First-principles data

Within r²SCAN, a B-on-C substitution (BC) (site 3 of 3) in Al2TaTi4C3 in R3m (1 out of 12) is found to have an a-axis length of 3.085 Å, a unit-cell edge length c of 48.57 Å, an average nearest-neighbor distance at the 6-coordinate dopant site of 2.159 Å and a relative change in volume per atom of 0.769 %.
Within r²SCAN, Hg substituting for Al in SrGaAlS4 in P4/nbm (1 in 4) is found to have an a-axis length of 7.443 Å, a unit-cell edge length c of 6.054 Å, an average nearest-neighbor distance at the 4-coordinate dopant site of 2.501 Å and a relative change in volume per atom of 0.639 %.
Within HSE, the (010) NiIrY2 surface in P21/m (6.1 Å thick film) (remark: doubtful: it includes the strain energy of another functional's geometry) is found to have a specific surface energy of 1.44 J/m2.
the (001) cotunnite-type MnF2 surface (3.4 Å thick film) was studied in HSE (remark: not the ground state), where its E_vac − E_CBM equals 2.72 eV.
A neutral Cr vacancy (VCr) in CrS2 in R3m (48-atom host supercell, S-rich regime) was studied in rVV10, where its ΔEf equals 3.22 eV.
Within SevenNet-l3i5 (machine-learned potential), La2Pd2Sn in P4/mbm is found to have a volume of 24.9 Å³/atom.
Within r2SCAN+D3(BJ), a Zn-on-Sb substitution (ZnSb) in stibioclaudetite (SbAsO3) (1 out of 8) is found to have a total magnetization of the cell of 1 μ_B and a largest single-site spin moment (m_max) of 0.149 μ_B.
Within HSE, the (001) ordered Cs0.2Rb0.8Br surface in I4/mmm (17.3 Å thick film) is found to have a theoretical smallest direct gap of 5.294 eV.
Within OFR2, the (100) AlZnPd2Sr surface in I-4m2 (6.3 Å thick film) (remark: doubtful: it includes the strain energy of another functional's geometry) is found to have a specific surface energy of 1.06 J/m2.
Within LDA, a sheet of NiI3 in R-3 (2 layers) is found to have a net magnetic moment μ of 0.26 μ_B/atom.
Within r2SCAN+rVV10, an Ag-on-Au substitution (AgAu) (next to 2 In, 2 Sb and 2 Sn) in SnInAu4Sb2 in I4/mmm (1 out of 16) is found to have a DOS within ~0.4 eV of EF of 0.450 states/eV per atom.
the (101) In2FeS4 surface in I-42m (4.9 Å thick film) was studied in PBEsol+DMFT, where its maximum long-time d-shell magnetic moment in the paramagnetic phase equals 3.202 μ_B and its maximum instantaneous local moment of a d shell equals 3.292 μ_B.
SnNi4GeS8 in F-43m was studied in GGA-PBEsol, where its formation energy from the elements equals -0.34 eV per atom.
Ni7Ti in Fm-3m was studied in r2SCAN+rVV10, where its DOS within ~0.4 eV of EF equals 0.950 states/eV per atom, its spin polarisation in the vicinity of the Fermi level equals -64.53 % and its largest single-site spin moment (m_max) equals 0.978 μ_B.
Within r²SCAN, Ir5Sc6Mg in Immm is found to have a DOS within ~0.4 eV of EF of 0.337 states/eV per atom.
A (0001) film of Al (about 14 Å thick, with silver in place of the outermost aluminum) was studied in HSE (remark: doubtful), where its DOS within ~0.2 eV of EF equals 0.317 states/eV per atom.
Within r²SCAN, a (100) film of ordered Hg0.5Zn0.5S (slab thickness of about 10 Å, surface indexed in the ordered cell) is found to have a valence band maximum below the vacuum level of 5.99 eV.
Within r2SCAN+D3(BJ), Cl substituting for Se (next to 3 W) in TaWS2Se2 in R3m (1 in 8) is found to have a ΔE_sub of 0.50 eV.
Within PET-OMat-S (machine-learned potential), ZnSr2PAs in Cmc21 is found to have a polycrystalline shear modulus in the Voigt-Reuss-Hill approximation of 26.69 GPa, a polycrystalline Young's modulus (Hill) of 66.54 GPa, a Hill-averaged Poisson ratio of 0.246, a speed of sound (longitudinal, polycrystalline) of 4.291 km s⁻¹, a shear sound speed (polycrystalline) of 2.490 km s⁻¹ and a Debye temperature from elastic wave velocities of 275.1 K.
Mo8WNb3 in Immm was studied in MACE-MPA-0 (machine-learned potential), where its frequency of the lowest Γ-point optical mode (negative values denote imaginary frequencies) equals 134.3 cm-1.
Within SevenNet-l3i5 (machine-learned potential), Ga4InIrNd in P4/mmm is found to have a volume of 20.0 Å³/atom.
Within r²SCAN, Sn substituting for Sb (next to 3 Hf and 2 Mo) in HfMoSb4 in Cm (1 in 32) is found to have a ΔE_sub of 0.59 eV.
Within GGA-PBEsol, the (100) Al2Pt5Mg surface in I4/mmm (10.0 Å thick film) is found to have a DOS within ~0.2 eV of EF of 0.477 states/eV per atom.
Within GAM, Na substituting for Hg in Cu2HgSnTe4 in I-42m (1 in 4) is found to have a theoretical energy gap between occupied and unoccupied states of 0.000 eV.